Simulation summary

We ran r²SCAN-D4//ωB97X-D3(BJ) on the gas-phase ion-pair formation e⁻ + Y(iPr)Cl2 → Y(iPr)Cl⁺ + Cl⁻ + e⁻ (remark: not checked against measurements) and found that its thermochemical threshold at 0 K is 7.37 eV. We ran ωB97M-V//ωB97X-D3(BJ) on the gas-phase dissociation ScCl3(PH3)⁻ → ScCl2(PH3)⁻ (as loosely held pieces) + Cl (remark: not checked against measurements) and found that its energy of dissociation at 0 K is 5.51 eV. We ran ωB97M-V/SMD//B3LYP-D4 on the B-O bond-breaking reaction in wet etching of borosilicate glass (modeled as a B(OH)2-OSi(OH)3 cluster) by aqueous OH⁻ (1 M etchant, 2 more waters treated explicitly, associative channel) (remark: this method missed its lab check; in ωB97M-V/SMD it lies below a neighboring minimum, so is no barrier from that side) and found that its G(TS2, 2 H transfers) − G(separated reactants) at 25 °C is 3.9 kJ mol⁻¹. We ran G0W0@ωB97X-D3(BJ)//ωB97X-D3(BJ) on gaseous SbF5 (name: antimony pentafluoride) (remark: not checked against measurements) and found that its vertical ionization energy from occupied level 8 (counted from the HOMO, degenerate levels as one) is 38.1 eV and its vertical ionization energy from occupied level 9 (counted from the HOMO, degenerate levels as one) is 38.9 eV. When Ir on Sr's site in Aurivillius-phase SrBi2Ta2O9 [Cmc21] is calculated with DD-RSH-CAM (remark: spin-orbit coupling matters here, and is left out; less sure for a partly filled d or f shell), the (3+/+) defect level above the top of the valence band is 1.33 eV, the (3+/+) defect level below the bottom of the conduction band is 3.10 eV, the (+/-) defect level above the top of the valence band is 3.31 eV and the (+/-) defect level below the bottom of the conduction band is 1.12 eV. We ran HISS on the nitrogen-nitrogen pair (N_O–N_O) in baddeleyite-type HfO2 (first O site 3-coordinate by Hf, mean 2.08 Å, second O site 3-coordinate by Hf, mean 2.08 Å, spin-only moments 2 μB (charge +2) and 1 μB (charge +1)) (remark: the spin is unsure; such values missed their lab check) and found that its E_rel (q = +2, from the q = +1 geometry) is 1.40 eV, its Huang–Rhys factor in charge state +2, starting from the geometry of charge state +1 is 34, its ħΩ (charge +2, +2/+1 configuration coordinate) is 37 meV, its E_rel (q = +1, from the q = +2 geometry) is 1.34 eV, its Huang–Rhys factor in charge state +1, starting from the geometry of charge state +2 is 33 and its ħΩ (charge +1, +2/+1 configuration coordinate) is 36 meV. When TaI5 adsorbed on Si-terminated TaSi2(10-12) precovered with 7.9 Cl per nm² (lateral cell area: 1.53 nm²) is calculated with RPBE//rev-vdW-DF2 (remark: the same calculation in rev-vdW-DF2 missed its lab check on clean surfaces; the surface itself rearranges; the layer rearranges into a lower form than its reference; an adsorbed state may be short-lived; may include a further rebuilding of the surface), the E_ads (negative if bound) is 0.41 eV. When the gas-phase ion-pair formation e⁻ + PtMe2(PMe3) → PtMe2⁻ + PMe3⁺ + e⁻ is calculated with r²SCAN-D4//ωB97X-D3(BJ) (remark: not checked against measurements), the thermochemical threshold at 0 K is 8.46 eV. When the reaction Ru(cymene)(chd)* + O* → Ru(cyclo[CH2CHCHCHCHCH])(cymene)* + OH* on Ru(10-15) precovered with 5.9 O per nm² (1.69 nm² cell, chd: 1,3-cyclohexadiene, cymene: p-cymene) is calculated with RPBE//rev-vdW-DF2 (remark: the layer rearranges into a higher form than its reference, and a lower one may exist; an adsorbate's ring lies on the surface, and has nearly left its metal; an adsorbed state may be short-lived; it may split as it lands; the barrier may be far too high, as the path may not begin at the reactant's lowest pose; the search may have missed a lower arrangement of the layer), the E_act vs. separately adsorbed reactants is 1.75 eV. When Ni(acac)2 adsorbed on Al/Ni-terminated NiAl(110) precovered with 7.3 CH3 per nm² (1.64 nm² cell, acac: acetylacetonate) is calculated with rev-vdW-DF2 (remark: a rough estimate, and no saddle), the penetration barrier through the adlayer, relative to the gas-phase molecule is 0.18 eV. We ran LAK on r²SCAN geometries on an O atom (bonded to 1 In and 3 Zn; 3.14 Å from the defect) at an O vacancy with one H 2.4 Å away (charge -1; as H on metal; the missing O was bonded to 1 In and 3 Zn; the metals nearest to the vacant site are In at 1.7 Å, Zn at 1.8 Å, Zn at 2.0 Å, Zn at 2.3 Å and In at 3.3 Å) in amorphous indium-zinc oxide (1:3 In:Zn) (remark: such values missed their lab check; a learned potential made the glass; it may ionize in a larger cell; metals trap two of the electrons, and in HSE06 such forms are almost never as stable as charge +1) and found that its ¹⁷O quadrupole coupling constant (C_Q) is -2.13 MHz. We ran hybrid DFT (HSE06) on the V_O + 2H defect close to the orthorhombic Hf0.5Zr0.5O2(100)/amorphous SiO2 interface (orthorhombic Hf0.5Zr0.5O2 side, distance to interface 1 = 3.0 Å) (remark: one site in one model; a nearby site is lower; a lower state of another sort isn't counted; the passivant doesn't stay bonded at the defect; its depth differs with its charge; not checked against measurements) and found that its binding energy (positive if bound) relative to 2 separate atoms of interstitial H 6.2 Å into the orthorhombic Hf0.5Zr0.5O2 (Fermi level at the VBM of orthorhombic Hf0.5Zr0.5O2) is 0.03 eV and its binding energy (positive if bound) relative to 2 separate atoms of interstitial H 6.2 Å into the orthorhombic Hf0.5Zr0.5O2 (Fermi level at mid-gap of orthorhombic Hf0.5Zr0.5O2) is 0.03 eV. We ran optB86b-vdW on r²SCAN geometries on a cadmium dopant on a nitrogen site (Cd_N) in orthorhombic MoN [#62] (rich limits from the elemental reference phases or the onset of spontaneous vacancy formation, neglecting secondary compound phases) (remark: not checked against measurements; the perfect host can distort, which makes this less sure) and found that its Cd impurity formation energy in the Mo-rich limit, referenced to bulk Cd is 7.35 eV and its Cd impurity formation energy in the N-rich limit, referenced to bulk Cd is 8.43 eV. When an O atom (bonded to 2 Ga and 1 Zn; 3.09 Å from the defect) at an O vacancy holding one H (charge +1; as H on metal; the missing O was bonded to 1 Ga and 3 Zn; nearest metals Zn at 1.9 Å, Zn at 1.9 Å, Ga at 2.0 Å, Zn at 2.4 Å and Zn at 3.7 Å) in amorphous gallium-zinc oxide (1:1 Ga:Zn) is calculated with DFT (r2SCAN) (remark: such values missed their lab check; a learned potential made the glass), the ¹⁷O quadrupole coupling constant (C_Q) is 6.35 MHz and the EFG tensor asymmetry is 0.08. When a niobium dopant on an aluminum site (Nb_Al) in rhombohedral LaAlO3 [#167] is calculated with hybrid DFT (HSE06), the minimum Nb–O interatomic distance in charge state -1 is 2.10 Å and the Nb off-site displacement, q = -1 is 0.00 Å. We ran DFT (r2SCAN) on the phosphorus-phosphorus pair (P_Si–P_Si) in zircon (ZrSiO4) (charge 0, atom: P with 4 O at 1.53 to 1.55 Å, part of the defect) and found that its ground-state Bader charge of P is 3.75 e.